compound, theory, "larger of the electron and hole Fröhlich coupling constants, using r2SCAN phonons"
stannite-type Cu2CdSiTe4, "r2SCAN's bands and phonons, by Fröhlich's formula", 0.2